Crystal, Symmetry, System, Theory, Remark, Result
SrMoPO2, P4/mmm, at 4 GPa, vdW-DF-cx, -, D(E) averaged from about 0.2 eV below to about 0.2 eV above EF 0.315 states/eV per atom
orthorhombic Mn₃Zn₁₁ intermetallic, "Immm, orthorhombic", -, optPBE-vdW, -, D(E) averaged from about 0.4 eV below to about 0.4 eV above EF 0.516 states/eV per atom; spin polarisation of the electronic states near the Fermi level -29.29 %; maximum local spin moment 3.173 Bohr magnetons
rhombohedral Be1 Se2 Te3 Zn4, "R3m, rhombohedral", -, DFT-r2SCAN, -, electron effective mass m* 0.15 m_0
monoclinic palladium chromium telluride (Pd₂CrTe₄), "C2/m, monoclinic", +−+− spin arrangement, DFT-r2SCAN, doubtful, total energy with respect to the solution started from parallel spins -11.71 meV per Cr atom